Crystal; Space group; System; Method; Substitutional energy [eV]
orthorhombic calcium bismuth oxide (Ca2Bi2O7); #74; point defect Zr(Bi) (site 1 of 2), 1 of 8 replaced; r²SCAN; -6.11